zinc-blende Al0.67Sc0.33N co-doped with 2.08% Si on the cation sublattice and 2.08% C on the anion sublattice, no applied stress, one SQS realization with cell contents Al31Sc16SiCN47; DFT-PBEsol (remark: not checked against measurements); E − E_wz: 95.2 meV per formula unit
zinc-blende AlN co-doped with 2.08% Ti on the cation sublattice and 2.08% C on the anion sublattice, no applied stress, one SQS realization with cell contents Al47TiCN47; HSE06 on r2SCAN+rVV10 geometries (remark: not checked against measurements); E − E_wz: 54.0 meV per formula unit
strontium and germanium co-doped zinc blende GaN, 12.5 at.% Sr and 12.5 at.% Ge on the cation sublattice, no applied stress, one SQS realization with cell contents Ga36Sr6Ge6N48; r2SCAN+rVV10 (remark: not checked against measurements); E − E_wz: 5.3 meV per formula unit
B1-phase AlN with Mg occupying 16.7% and Sn occupying 16.7% of cation sites, no applied stress, one SQS realization with cell contents Al32Mg8Sn8N48; r2SCAN+rVV10 (remark: this method missed its lab check); E − E_wz: 280.1 meV per formula unit